{"formula": "C₆H₄Cl₂N₂NiO", "sg": "P2/c", "xc": "r2SCAN+rVV10", "mean spins with what they induce (Ni) [μB]": 2}
{"formula": "Bi₂O₂(BO₃)", "sg": "Cmc2₁", "xc": "DFT-r2SCAN", "mean interband ε2 from 800 to 2500 nm": 4.9}
{"formula": "SrAg₁₀Al₂", "sg": "Fmmm", "xc": "DFT-r2SCAN", "width of hyperbolic range [eV]": 0.00, "mean interband ε2 from 800 to 2500 nm": 54}
{"formula": "Co₃Ni₂", "sg": "P4/mmm", "xc": "DFT-r2SCAN", "nearest neighbours (Co–Co) [Å]": 2.45, "nearest neighbours (Ni–Ni) [Å]": 2.45}